According to r2SCAN+rVV10, a free-standing (001) slab of polar orthorhombic (Pca21) HfO2 with 4 cation layers (polarization along the c axis, (1×2) surface cell, 1 O²⁻ added to the positive side and 1 removed from the negative side per 52 Å²) (remark: not checked against measurements; it may have no barrier to the lower form; only metastable) has a mean cation Bader charge in cation layer 1 (counted from the polarization's positive face) of 2.57 e, a mean cation Bader charge in cation layer 2 (counted from the polarization's positive face) of 2.64 e, a mean cation Bader charge in cation layer 3 (counted from the polarization's positive face) of 2.66 e and a mean cation Bader charge in cation layer 4 (counted from the polarization's positive face) of 2.58 e.